Calculated properties

compound; symmetry; functional; mean atomic volume [Å³ per atom]
Mg3Au2Cu; Cmmm, No. 65; HSE06; 17
ordered In0.5Ga0.5Te; P3m1, No. 156; HSE06+D3(BJ); 31
Li2MgCdBiSb; Pmm2, No. 25; PBEsol; 25
MgHf3C4; Pm-3m; HISS; 12